According to r²SCAN, scandium vanadate in Cmcm, No. 63 (using the AlVO4 cell parameters) has a mean nearest-neighbour (NN) spacing of 1.739 Å and an average Sc-site bond length (6 nearest neighbors) of 2.024 Å.

According to PBEsol, PdNi3Si4 in Amm2 (+2% biaxial strain in the (100) plane, other dimensions held) has an electronic density of states near the Fermi level (within about 0.2 eV) of 0.293 states/eV per atom, an energy relative to the unstrained structure of 11.79 meV per atom and a mean in-plane normal stress in the tension-positive convention of 7.421 GPa.

At the PBEsol level, Mg2HfRh4In in P4/mmm shows an elastic stiffness coefficient c44 of 90.86 GPa, a Poisson's ratio (Voigt–Reuss–Hill average) of 0.291, a longitudinal sound velocity v_l (polycrystalline) of 5.170 km/s, a S-wave velocity of the polycrystalline material of 2.809 km/s and a θ_D from elastic constants of 374.4 K.

According to HSE06, Ga4SrS7 in C2/c, No. 15 has a cell parameter a of 16.57 Å, a b-axis length of 10.92 Å, a length of lattice vector c of 6.841 Å, a calculated density of 3.302 g/cm³, a mean nearest-neighbour (NN) spacing of 2.314 Å and a conventional unit-cell parameter β of 106.2 deg.

According to MACE-MPA-0 (machine-learned potential), SnCs2S2O8 in R-3m, No. 166 has a bulk elastic modulus of 25 GPa.

At the PET-OMat-S (machine-learned potential) level, BeCd4Se2Te3 in Imm2, No. 44 (remark: without LO-TO splitting) shows a maximum zone-center phonon frequency (no LO-TO splitting) of 425 cm^-1.

At the HISS level, ZnAuRuZr in Pmmm, No. 47 shows an electronic density of states near the Fermi level (within about 0.2 eV) of 0.321 states/eV per atom and a ⟨v_F⟩ of 5.990 10⁵ m/s.

According to r²SCAN, InCdCa2 in P4/mmm, No. 123 has an E_form of -0.5 eV per atom.

At the r²SCAN level, FeIr4 in R-3m (remark: without LO-TO splitting) shows a maximum zone-center phonon frequency (no LO-TO splitting) of 281 cm^-1.

According to PET-MAD-S 1.6+D3(BJ) (machine-learned potential), Na4SeS in Pmmn (2 + 2 superlattice) has a bulk elastic modulus of 28 GPa.

According to HSE06, In2ScRbCl6 in R3, No. 146 has an E_form of -1.7 eV per atom.

At the MACE-MPA-0+D3(BJ) (machine-learned potential) level, As4Se5 in P21/m, No. 11 shows a Hill shear modulus of 7.17 GPa, a Young's modulus (Voigt–Reuss–Hill average) of 18.84 GPa and a Poisson's ratio (Voigt–Reuss–Hill average) of 0.315.